Compound & Space group & Theory & Remark & Volume per atom [A^3/atom] \\
\hline
InAlN2 & P3m1 & r²SCAN & - & 12.9 \\
InGa4N5 & P1 & GGA-PBEsol & doubtful: it relaxed to a cell whose proportions differ from the given one's by over 8% & 12.1 \\